DFT results

| compound | symmetry | case | method | remark | substitution energy E_sub [eV] |
|---|---|---|---|---|---|
| Ag7Cu2 | P-3m1 | Pb substituting for Ag (site 2 of 4), 1 in 28 | PET-MAD-S 1.6 (machine-learned potential) | - | 0.61 |
| Hf3Te2 | I4/mmm | lead on the hafnium site (13-fold site), 1 in 15 | DFT (r2SCAN) | doubtful: it includes the strain energy of another functional's geometry | 1.80 |